First-principles data

r²SCAN+rVV10 predicts that the reaction SiHCl* → Si* + HCl(g) (elimination from an adsorbed fragment; the group's Cl leaves with one of its own H atoms) bridging the two atoms of one dimer (Si and Si) on otherwise H-covered Si(001)-2×1 (2.36 nm² cell) (remark: not checked against measurements) has a reaction energy ΔE_r to the isolated products of 2.57 eV, a ΔE_r to the adsorbed product state, prior to desorption of 2.42 eV and an energy of desorption of the gaseous product of 0.15 eV.

HISS gives oxygen vacancy near the a-HfO2/a-InGaZnO4 interface (site in the amorphous InGaZnO4 film, 2.4 Å off interface 1, bonds to 1 gallium, 2 indium and 1 zinc) (remark: one site in one model; includes a wider rearrangement of the stack; not converged with the cell's size; a lower structure may be missing; the same calculation in HSE06 missed its lab check) an effective correlation energy U (negative for negative-U behavior), charge state +1 of -1.67 eV.

PBEsol on r²SCAN+rVV10 geometries gives a free-standing (001) slab of polar orthorhombic (Pca21) ZrO2 with 6 cation layers (polar c axis, bare surfaces, positive and negative faces defined by the polarization before relaxation) (remark: not checked against measurements; the film left that phase as it relaxed, and what it became depends on the search) a surface excess energy per unit area relative to the parent crystal, averaged over both sides of 1.563 J m-2, an energy above the bulk monoclinic (P21/c) polymorph of 486.4 meV per cation and a vacuum-level shift on going from the negatively to the positively polarised face of 0.00 eV.

RPBE//r²SCAN+rVV10 predicts that the reaction PH3(g) → PH2* + H* (dissociative adsorption; PH2 goes to the Si atom and H to the Sb atom) at the two atoms of one dimer (bare Si and bare Sb) on clean silicon (001) surface with a 2×1 reconstruction (periodic surface cell, 2.36 nm²) (remark: r2SCAN+rVV10 missed its lab check on barriers; the adsorbed state is at another site) has an activation energy from the adsorbed state of 1.32 eV.

r²SCAN+rVV10 predicts that the reaction [C5H6O2]H* + RuCp2 → [C5H6O2]Ru(C5H5)* + CpH (RuCp2 = bis(cyclopentadienyl)ruthenium) at a full inhibitor layer of acetylacetone (enol) (bound by Hacac → C5H7O2* + ½ H2; 2.5 per nm²), less one molecule per cell, on bare Ru(0001) (1.57 nm² cell) (remark: not checked against measurements; from a constrained structure, not a true saddle) has a TS energy relative to separated reactants of 0.28 eV and an activation barrier from the adsorbed state of 1.15 eV.

r²SCAN+rVV10 on rescaled PBEsol geometries predicts that the solute Ag on the (111) surface of Ni [Fm-3m, no. 225] (top-layer Ag_Ni substitution midway between A steps, unreconstructed (557) vicinal with 12.0 Å wide terraces, 1 Ag per 7.3 Å of step) has an Ag magnetic moment of 0.0 Bohr magnetons.

r²SCAN+rVV10 gives the reaction O-H* + Ru(tmm)(CO)3 → O-Ru(CO)3(tmm·H)* (Ru(tmm)(CO)3 = tricarbonyl(trimethylenemethane)ruthenium) at a full inhibitor layer of 3-hexyne (bound by hexyne + H* → C6H11*; 2.7 per nm²), less one molecule per cell, on amorphous TiO2 with 4.1 OH/nm² (simulation cell cross-section 1.46 nm²) (remark: one patch of a glass that a learned potential made) a QTAIM charge of the reacting O atom at the transition state of -1.23 e, a QTAIM charge of the reacting H atom at the transition state of 0.50 e, a QTAIM charge of the reacting Ru atom at the transition state of 0.99 e and a QTAIM charge of the reacting C atom at the transition state of -0.19 e.

rev-vdW-DF2 gives atomic Si adsorbed on Si-terminated hexagonal MoSi2(10-11) (remark: this method missed its lab check) an energy of formation from SiH4(g) and H2(g) of -0.61 eV.

transition-state theory on optB88-vdW//r²SCAN+rVV10 gives the reaction HBpin → C6H12BO2* + H* (by C-H scission, with the H going to the surface's N; HBpin = pinacolborane) on TiN(100) (clean surface) (surface cell area 1.16 nm², p = 10 Pa) (remark: r2SCAN+rVV10 missed its lab check on sticking probabilities; with estimated vibrations) a log10 of the rate constant from the adsorbed state in s⁻¹ at 250 °C of 0.2.

ωB97X-D3(BJ) gives gaseous MoH(CO)2⁺ (triplet, cation of: dicarbonylhydridomolybdenum) (remark: a ground state's spin is unsure) a molybdenum–hydrogen distance of 1.652 Å, a center–ligand internuclear distance R(Mo–C) of 1.999 Å, a bond angle ∠(C–Mo–C) of 87 degrees and an angle C-Mo-H of 77 degrees.

LAK on r²SCAN geometries predicts that an O atom (bonded to 2 Ga and 2 Zn; to 1 Ga and 2 Zn without the defect; 2.97 Å from the defect) at interstitial H (charge -1; as H on metal; nearest metals Zn at 1.7 Å, Zn at 1.8 Å, Ga at 3.0 Å, Ga at 3.0 Å and Zn at 3.2 Å) in InGaZnO4 in the amorphous state (remark: such values missed their lab check; a learned potential made the glass; usually not the lowest form at this charge) has a C_Q (e²qQ/h) of ¹⁷O of -3.28 MHz.

r²SCAN+rVV10 predicts that the reaction Si-O + H2O → Si-OH + H-O of one molecule with one Si-O bond in non-crystalline silicon oxycarbide containing 9 atom % C but no H (simulation cell Si42C10O64) (at one 1.68 Å bond picked for a low transition state and for a low product, with the attacked Si bonded to 3 O and 1 C, and the leaving O to 2 Si at an angle of 125° to the bond, with the molecule beside it, before it reacts) (remark: the glass is a bond-switching model) has a Bader atomic charge Q of the attacked silicon centre of 3.14 e, an atoms-in-molecules (AIM) net charge of the leaving oxygen of -1.62 e, a QTAIM charge of the molecule's O atom of -1.22 e and a q_Bader(transferred H) of 0.62 e.

ωB97M-V/SMD//B3LYP-D4 predicts that the third transition state in the aqueous cleavage of the Si-Ge bond of SiF3-GeH3 (a cluster model of SiGe) by F⁻ (3 further explicit waters, etchant at 1 mol/L, associative path; at this point: Si-Ge breaks) has a Wiberg bond order between the central Si and the leaving Ge of 0.08, an IAO partial charge of the central Si of 2.05 e and a leaving Ge atom charge (IAO) of -0.38 e.

scalar-relativistic MP2 predicts that an isolated pair of neutral Ne and Br atoms (lowest electronic state found, relative to the separate atoms) (remark: not checked against measurements) has a two-body interaction energy at 1.6 Å separation of 6.003 eV, a two-body interaction energy at 1.8 Å separation of 2.928 eV, a two-body interaction energy at 2 Å separation of 1.399 eV, a two-body interaction energy at 2.2 Å separation of 0.652 eV, a two-body interaction energy at 2.4 Å separation of 0.292 eV and a two-body interaction energy at 2.6 Å separation of 0.122 eV.

harmonic transition-state theory on RPBE//rev-vdW-DF2 predicts that Mo(NH2)Cl4* + H* → Mo(NH2)Cl3* + HCl* on the Mo/N-terminated β-Mo2N(001) surface (remark: only an estimate, as no saddle converged) has a log10 of the forward reaction rate per site in s⁻¹ at unit coverages and 200 °C of -3.9, a log10 of the forward reaction rate per site in s⁻¹ at unit coverages and 300 °C of -0.8, a log10 of the forward reaction rate per site in s⁻¹ at unit coverages and 400 °C of 1.4 and a log10 of the site-normalized backward rate constant in s⁻¹ at unit coverages, 300 °C of 9.2.

r²SCAN+rVV10 gives 4-atom Ti cluster on the Al(111) surface (most stable structure located, not reacted with the substrate) (remark: this method missed its lab check) an island binding energy per atom with respect to well-separated adatoms (> 0 if bound) of 0.86 eV, a reaction energy for cluster(N) → cluster(N−1) + isolated adatom, all adsorbed of 0.92 eV, a formation energy per metal atom (reference: bulk metal) of 1.06 eV, a mean adsorption energy per atom relative to free atoms (positive = exothermic) of 3.81 eV and an energy to split into supported clusters of 2 and 2 atoms of 1.66 eV.

r²SCAN predicts that Y vacancy in YSi [Cmcm] has a defect relaxation volume (192-site supercell) of -3.1 Å^3 and a minimum distance between the vacant lattice site and Si of 2.94 Å.

ωB97M-V//ωB97X-D3(BJ) predicts that the gas-phase dissociation Pt(PF3)4⁺ → Pt(PF3)3 + PF3⁺ (remark: not checked against measurements) has a dissociation energy D_0 of 4.06 eV.

r²SCAN+rVV10 gives antipolar orthorhombic Pbca HfO2 (film constrained in plane to the (001) net of the polar phase, biaxially strained by -2%, in its own energetically favored orientation) an average effective coordination number of Hf of 6.8, an average first-shell bond length of Hf of 2.135 Å, an average effective coordination number of O of 3.4 and an average first-shell bond length of O of 2.132 Å.

rev-vdW-DF2 gives the reaction Sc(N(CH3)2)3* + H* → Sc(N(CH3)2)2* + HN(CH3)2* on Al/Sc-terminated Al3Sc(111) (remark: the saddle is only one stage's, and another may be higher; DFT didn't follow the whole path) a length of the breaking Sc-N bond in the transition state of 2.13 Å, a N···H distance in the TS geometry (bond making) of 1.54 Å, a modulus of the imaginary harmonic frequency of the transition structure on a rigid slab of 1045 1/cm, a Bader charge on the adsorbate in the transition state (net) of -0.51 e and a ZPE correction to E_a,fwd of -0.03 eV.

RPBE//rev-vdW-DF2 gives Co(cyclo[C(CHCH3)CHCHCHCH])(EtCp) adsorbed on Si-terminated CoSi2(111) precovered with 16.1 Si per nm² (cell cross-section 1.49 nm^2) (remark: the same calculation in rev-vdW-DF2 missed its lab check on clean surfaces) a formation energy with Co(s), CH4(g) and H2(g) as reference states of 16.51 eV and an E_ads − E_ads(clean surface), positive if weaker of -0.05 eV.

DD-RSH-CAM gives As on Mo's site in 2H-MoTe2 [P63/mmc] (remark: a charge may not be stable; this method missed its lab check) a minimum stable charge q_min of -2 e.

r²SCAN+rVV10 gives H2O adsorbed on a full inhibitor layer of benzotriazole (bound by benzotriazole + OH* → C6H4N3* + H2O; 2.1 per nm²) on amorphous SiO2 with 4.1 OH/nm² (simulation cell cross-section 1.45 nm²) (remark: this method missed its lab check on layers' densities and losses; one patch of a glass that a learned potential made; the slab has a lower form) a molecular adsorption energy (negative if bound) of -0.72 eV.

r²SCAN+rVV10 gives tetrakis(ethylmethylamido)hafnium adsorbed on a full inhibitor layer of 3-hexyne (bound by hexyne → C6H9* + ½ H2; 3.4 per nm²), less one molecule per cell, on W (110), bare (simulation cell cross-section 1.48 nm²) (remark: not checked against measurements) a molecular adsorption energy (negative if bound) of -1.00 eV.

HSE predicts that an O vacancy near the interface of amorphous HfO2 on amorphous InGa3Zn2O8 (6.3 Å into the amorphous InGa3Zn2O8 from interface 2, total charge +2, reaction: H in the O vacancy + H on a nearby anion → the vacancy + H2) (remark: one path at one site in one model; an end point may not be fully relaxed; may include a change elsewhere in the stack; not checked against measurements) has a forward barrier height of 2.38 eV, a reverse barrier of 0.23 eV and an energy change of the reaction (products minus reactants) of 2.15 eV.

PBEsol on HSE06 geometries predicts that the O_C–Vac_C complex in C [Fd-3m, no. 227] (charge -1, spin 3/2, about Cs symmetry, nucleus: C with 3 C at 1.48 Å, with the most spin) (remark: the ground state is unsure) has an isotropic HFCC for ¹³C of 45.0 MHz, a dipolar part of the ¹³C hyperfine interaction, (A∥ − A_iso)/2 of 23.0 MHz and a ∫(ρ↑ − ρ↓) dV over the atom's Voronoi cell of 0.581 electrons.

r²SCAN+rVV10//PBE0-D3(BJ) predicts that the gas-phase reaction AlBr2Cl → AlBr2 + Cl (remark: not checked against measurements) has a heat of reaction, ΔH, at 298 K of 467.2 kJ mol⁻¹.

scalar-relativistic r²SCAN predicts that an isolated neutral Tc–Tc atom pair (interaction energy as a fraction of the bare internuclear repulsion, lowest state identified) (remark: not checked against measurements; r2SCAN's free Tc atom has a configuration that isn't the lowest in CCSD(T)) has a V(r)/[Z₁Z₂e²/(4πε₀r)] at a separation of 1 Å of 0.00669, a V(r)/[Z₁Z₂e²/(4πε₀r)] at a separation of 1.1 Å of 0.00433, a V(r)/[Z₁Z₂e²/(4πε₀r)] at a separation of 1.2 Å of 0.00274, a V(r)/[Z₁Z₂e²/(4πε₀r)] at a separation of 1.3 Å of 0.00165, a V(r)/[Z₁Z₂e²/(4πε₀r)] at a separation of 1.4 Å of 0.000916 and a V(r)/[Z₁Z₂e²/(4πε₀r)] at a separation of 1.5 Å of 0.000427.

r²SCAN gives Si_N in HfN [Fm-3m, no. 225] (remark: not checked against measurements) a Si impurity formation energy, referenced to bulk Si and N2 of 5.93 eV.

ωB97M-V//ωB97X-D3(BJ) gives the gas-phase dissociation PH2(NEt2)⁺ → PH(NEt2)⁺ + H (remark: not checked against measurements) a dissociation energy D_0 of 1.92 eV.

r²SCAN predicts that polar orthorhombic (Pca21) ZrO2 with Ga on 6.25% of the cation sites and compensating vacancies on 1.56% of the O sites (stress-free, one quasi-random Zr30Ga2O63 cell) (remark: not checked against measurements) has a lattice constant a of 5.281 Å, a unit-cell edge b of 5.062 Å and a c of 5.091 Å.

ωB97M-V//PBE0-D3(BJ) predicts that the gas-phase reaction AlCpMe2 → AlMe2 + Cp (remark: not checked against measurements) has a BDE_298 of 347.0 kJ mol⁻¹, a Gibbs free energy of reaction at 298 K and 1 bar of 292 kJ mol⁻¹, a Gibbs free energy of reaction at 500 K and 1 bar of 254 kJ mol⁻¹ and a Gibbs free energy of reaction at 700 K and 1 bar of 216 kJ mol⁻¹.